Computed values

Formula	Space group	System	Functional	Remark	Result
ZB InP	-	Pt_In, q = -1, no scattering by free electrons or holes	HSE06 (partly with r2SCAN force constants) + T-matrix and Boltzmann transport	the same calculation in r2SCAN missed its lab check on dopants that give free carriers; the defect's scattering is probably a little low; rough, as its electronic state depends on the k-points; the force constants are rough	defect density threshold for 10% suppression of κ_ph at T = 300 K 1e+18 cm^-3; defect density threshold for 50% suppression of κ_ph at T = 300 K 2e+19 cm^-3
isolated HfO2(110) slab of 5 cation layers cleaved from the bulk polar orthorhombic Pmn21 phase	-	orientation referred to a 3.4 Å × 5.1 Å × 3.8 Å cell, in-plane strain ε_xx = ε_yy = -1.5%, uncovered faces	one-shot HSE06 on r2SCAN+rVV10 orbitals and geometries	not checked against measurements	specific surface energy (mean of both faces, relative to the equally strained crystal) 1.2 J/m^2; formation energy from unstrained monoclinic (P21/c) bulk 489.4 meV per cation; energy of the bulk counterpart under the same strain above the strain-free bulk P21/c phase 151.9 meV per cation
MeOH adsorbed on Co(0001), with a full layer of H in fcc hollows	-	coverage 1.19 per nm², intact	r2SCAN+rVV10	-	sum of the net atomic Bader charges over the adsorbate 0.00 e; ΔWF on adsorption -0.35 eV; adsorbate spin magnetic moment from Hirshfeld partitioning (absolute value) 0.01 Bohr magnetons
the reaction SiF3N(CH3)2* → N(CH3)2* + SiF3* on Si-terminated C49-TiSi2(021) (axes a < c < b)	-	-	optB88-vdW//rev-vdW-DF2	not checked against measurements	reaction energy relative to isolated adsorbed species, without coadsorbate interactions -0.62 eV
the reaction CH3OH* + O* → CH3O* + OH* on Mo(111)	-	-	harmonic transition-state theory on r2SCAN+rVV10//rev-vdW-DF2	the same calculation in rev-vdW-DF2 missed its lab check on barriers	log₁₀(k_−1/s⁻¹), reverse step, per site with θ = 1 for each reacting adsorbate, T = 300 °C 7.7
unpassivated a-Al2O3 slab without adsorbates	-	reaction MoF6 → MoF5* + F*, slab cell with a surface area of 1.11 nm²	r2SCAN+rVV10	one patch of a glass that a learned potential made	Bader atomic charge of the O atom taking part in the reaction, at the transition state -1.24 e; Bader atomic charge of the Al atom taking part in the reaction, at the transition state 2.59 e; Bader atomic charge of the Mo atom taking part in the reaction, at the transition state 3.15 e; Bader atomic charge of the F atom taking part in the reaction, at the transition state -0.85 e
the third intermediate in the aqueous cleavage of the Si-O bond of Si(OSiH3)(OH)2-OSiH3 (a cluster model of SiO2) by HF	-	4 further explicit waters, etchant at 1 mol/L, associative path; at this point: adduct	B3LYP-D4/C-PCM	-	silicon–oxygen separation along the bond to the leaving group 1.899 angstrom; new Si–F bond length 1.689 angstrom; angle subtended at the central atom by the added group and the leaving group 178 °
α-quartz SiO2(0001) with 9.7 geminal silanols per nm², then modified (OH replaced by F: 6.3 per nm²)	-	recoil ejection of SiF2 from the surface, SiF2 with 2 Si-O bonds to the surface given a translational kick straight out along the normal, its Si starting 1.28 Å under the highest atom, in a 1.44 nm² cell at 0 K	r²SCAN	on a coarse k-mesh that may miss the band edges	calculated band-gap energy of the slab before the impulse is applied 6.61 eV
reaction Co(cyclo[C(CHCH3)CHCHCHCH])(EtCp)* → Co(EtCp)* + cyclo[C(CHCH3)CHCHCHCH]* on Si-terminated CoSi2(111)	-	-	rev-vdW-DF2	this method puts whole depositions too far uphill	reaction energy relative to isolated adsorbed species, without coadsorbate interactions -1.44 eV
La2O3(0001) (hexagonal, hydroxylated, 10.0 OH/nm²)	-	(dimethylamino)trimethylsilane adsorbed, slab cell with a surface area of 1.20 nm²	r2SCAN+rVV10	not checked against measurements; the slab has a lower form; the surface has many forms, and lower ones may exist	adsorption energy for molecular (undissociated) adsorption, negative if favorable -0.79 eV
PF2(a) → PF(a) + F(a) on the Si-terminated (111) face of NiSi2	-	-	rev-vdW-DF2	-	breaking F-P bond distance at the TS 1.89 angstrom; magnitude of the TS imaginary frequency with the slab atoms held fixed 225 cm⁻¹; net Bader charge on the adsorbate in the activated complex -0.69 e; zero-point vibrational energy correction to the forward reaction barrier -0.03 eV
freestanding (001)-oriented monoclinic Hf0.5Zr0.5O2 (P21/c) thin film with a thickness of 6 cation layers	-	layered Hf/Zr ordering, 3 adsorbed H2O per face, 27 Å² surface cell	HSE06 on r2SCAN+rVV10 geometries	not checked against measurements; some molecules are loosely bound and turn easily; sensitive to the arrangement of H	size of the vacuum-level shift from one face to the other 0.24 eV; IP − IP_bare (each from the bulk valence band edge and averaged over both faces) -1.84 eV
O vacancy in an Pt(111)/monoclinic HfO2(010)/Pt(111) stack	-	site in the monoclinic-phase HfO2 film with 3 Hf bonds, 6.3 Å from the electrode's outermost plane at interface 2, 9.4×10¹³ cm⁻²	HSE06	one site in one model; includes a false magnetism of the electrode	defect charge q for the Fermi level at that of the electrode 2 e; electrons donated by the defect to the electrode (Bader) 0.89; shortest Hf-Hf distance across the vacancy 3.71 angstrom
OH⁻-mediated Si–N bond scission in the SiCN model cluster Si(CH3)(OH)2-NHSiH3 in water	-	explicit solvation by 3 further H2O, 1 mol dm⁻³ etchant, by an associative mechanism	LC-ωPBE-D3(BJ)/SMD//B3LYP-D4	this method missed its lab check; ωB97M-V's Si-N barriers are far below those from measured etch rates	effective activation Gibbs energy at 25 °C (maximum rise above the lowest preceding minimum, reactants included) 71.9 kJ mol⁻¹; log10 of the reaction rate per bond in 1/s from the Eyring equation at 25 °C with 1 M etchant 0.2
bare Ru(0001)	-	reaction Ru(EtCp)(dmpd) → C14H19Ru* + H* (by C-H scission; Ru(EtCp)(dmpd) = (2,4-dimethylpentadienyl)(ethylcyclopentadienyl)ruthenium) at a full inhibitor layer of acetic acid (bound by AcOH → C2H3O2* + ½ H2; 7.6 per nm²), less one molecule per cell,, 1.57 nm² cell	r2SCAN+rVV10	-	length of the reacting C–H bond in the transition-state structure 1.95 angstrom; length of the reacting H–Ru bond in the transition-state structure 1.85 angstrom; length of the reacting C–Ru bond in the transition-state structure 3.30 angstrom
2-atom aluminum cluster adsorbed on the hydrogen-passivated 4H-SiC(0001) surface (one H per outermost Si)	-	most stable 3D or vertical isomer	r2SCAN+rVV10	-	smallest Al-Al separation within the cluster 2.49 angstrom; shortest distance to a surface H atom 2.70 angstrom; q_B(cluster) 0.04 e; Hirshfeld net spin population N↑ − N↓ of the cluster 1.8 Bohr magnetons; adhesion energy relative to the free cluster frozen in its supported geometry (positive = bound) 0.21 eV
non-crystalline InGaZnO4 formed by cooling at 270 kelvin per picosecond	-	H atom (neighbours Zn at 1.79 Å (which has 4 O), Zn at 1.97 Å (4 O), In at 2.30 Å (5 O); nearest O at 2.30 and 2.36 Å) at interstitial H (charge 0; as H on metal; nearest metals Zn at 1.8 Å, Zn at 2.0 Å, In at 2.3 Å, Ga at 2.7 Å and Ga at 3.1 Å)	HSE06 on r2SCAN geometries	a learned potential made the glass; this form is never the stable one in HSE06	¹H isotropic hyperfine coupling constant 828 MHz; ¹H HFCC (smallest-magnitude principal component) 826 MHz; middle eigenvalue of the ¹H hyperfine matrix (ordered by magnitude) 828 MHz; ¹H A-tensor principal value (largest by absolute value) 829 MHz
Al(CH3)3Cl* + TaCl4* → Al(CH3)2Cl* + Ta(CH3)Cl4* on Al3Ta(110) (Al termination)	-	-	RPBE//rev-vdW-DF2	the program warned about an electronic state	activation barrier from reactants adsorbed at infinite separation 1.44 eV
anatase polymorph of TiO2 with 1 Mg and 2 Ta incorporated substitutionally at Ti sites for every 16 formula units	-	lowest-energy arrangement identified, zero stress, space group P-4m2, ideal anatase cell setting with a ≤ b	PBEsol on r2SCAN+rVV10 geometries	not checked against measurements	average Born effective charge of Ta along the a axis 6.36 e; average Born dynamical charge of Ta along b 6.36 e; mean cc component of the Born effective charge tensor of Ta 6.91 e; average Born effective charge of O along the a axis -3.13 e; average Born dynamical charge of O along b -3.13 e; mean cc component of the Born effective charge tensor of O -2.73 e
fragmentation of an isolated RhH(PF3) molecule into RhH⁻ and PF3 upon electron attachment	-	-	PBE0-D3(BJ)//ωB97X-D3(BJ)	not checked against measurements	0 K thermochemical threshold energy 1.24 eV
aqueous cleavage of the Si-H bond of Si(OSiH3)3-H (a cluster model of silicon's native oxide) by F⁻	-	explicit solvation by 3 further H2O, 1 mol dm⁻³ etchant, by an associative mechanism	ωB97M-V/SMD//B3LYP-D4	this method missed its lab check; in ωB97M-V/SMD it lies below a neighboring minimum, so is no barrier from that side	G(TS1) − G(separated reactants) for Si–F formation at 25 °C 35.9 kJ mol⁻¹
ZnO	P63mc	Ag substituting for Zn at a prismatic stacking fault (PSF) on (11-20), 1/2[1-101] translation, in the -1 charge state	r²SCAN	-	Bader charge on Ag at the site closest to the fault plane 0.55 e; nearest-neighbour distance of Ag at the site closest to the fault plane 2.156 angstrom; silver Bader net charge away from the fault (bulk-like site) 0.55 e; distance between Ag and its closest neighboring atom, far from the fault 2.287 angstrom
AlRh	Pm-3m	Rh–vacancy pair on the Al sublattice	r²SCAN	this method missed its lab check on diffusion in compounds	migration barrier 2.05 eV; sum of defect formation energy and migration barrier, stoichiometric crystal at 300 °C 5.66 eV
cyclic adsorbate cyclo[CH2CH2CH2CH2CH2CH] on a Ni(111) slab	-	-	rev-vdW-DF2	-	Bader net charge Q_ads -0.11 e; adsorption-induced work function shift Δφ for a surface area of 0.85 nm² per adsorbate -0.89 eV; highest-frequency harmonic mode of the adsorbate 2962 cm⁻¹